crystal	system	method	remark	result
atom of arsenic in place of silicon at the coincidence boundary between Si-terminated (111) CoSi2 and N-terminated (0001) TaN of the WC structure type	substituting for Si 2.0 Å from the interface plane, one solute atom per 0.86 nm², matched at 7:12 surface cells, rotated by 10.9°, TaN strained by -2.2% and -2.2%	r2SCAN meta-GGA	not checked against measurements; an idealized interface, with no sites tried inside the TaN; a lower structure may exist; the clean interface may be only metastable	segregation energy from a substitutional site in bulk CoSi2 (negative if bound) -0.34 eV
Cl-for-Si substitution at the Σ11 (113)[1-10] symmetric tilt grain boundary in cubic fluorite-type CoSi2	one solute atom per 0.94 nm²	DFT (PBEsol)	not checked against measurements	segregation energy from a substitutional site in bulk CoSi2 (negative if bound) (most stable site) -0.91 eV